First-principles data

crystal, system, functional, remark, shortest bond from adsorbate Hf to surface Ta [Å], shortest bond from adsorbate C to surface Ta [Å], largest change in Hf-C bond length on adsorption [Å], largest change in Hf-N bond length on adsorption [Å], largest change in C-C bond length on adsorption [Å]
HfCp(NMe2)3 on the bare (110) face of Ta, "coverage 0.81 per nm², intact", r2SCAN+rVV10, "partly dissociated, with a bond stretched by over 18%", 3.01, 2.28, 2.377, 0.153, 0.134